Computed values

r2SCAN meta-GGA run on Pt2Si (I4/mmm), free-standing 1.65 nm thick (101) film, 15 atomic layers, both faces Pt-terminated and cut 0.82 Å above the next Si layer, 300 K, current along [1-1-1] (remark: not checked against measurements) finished: ballistic electrical conductance per unit width with a rigid -0.2 eV shift of the Fermi level = 10.8 G₀/nm, ballistic electrical conductance per unit width with a rigid -0.1 eV shift of the Fermi level = 10.9 G₀/nm, ballistic electrical conductance per unit width with a rigid +0.1 eV shift of the Fermi level = 10.8 G₀/nm, ballistic electrical conductance per unit width with a rigid +0.2 eV shift of the Fermi level = 10.2 G₀/nm
r2SCAN meta-GGA run on TaC (Fm-3m, cubic), substrate-free layer, 1.74 nm thick, parallel to the (110) plane, 11-layer slab at 300 K, current in the [001] direction (remark: not checked against measurements) finished: ballistic conductance divided by width (Gb/W) = 17.7 G₀/nm, Sharvin conductance per unit cross section GSh/A = 0.788 ×10¹⁵ S/m², ballistic conductance per area normalized to the bulk value = 0.837, σ/σ_bulk in the constant relaxation time approximation with τ = τ_bulk = 0.650